amorphous InGaZnO$_{4}$ generated with a cooling rate of 3 K/ps, O atom (bonded to 1 In, 1 Ga and 2 Zn; 3.25 Å from the defect) at an O vacancy (charge +2; the missing O was bonded to 2 In, 1 Ga and 1 Zn; nearest metals In at 2.3 Å, Zn at 2.4 Å, In at 2.4 Å, Ga at 2.7 Å and Zn at 3.2 Å) by HSE06 on r2SCAN geometries (remark: such values missed their lab check; a learned potential made the glass) -> nuclear quadrupole coupling constant C_Q of ¹⁷O 1.31 MHz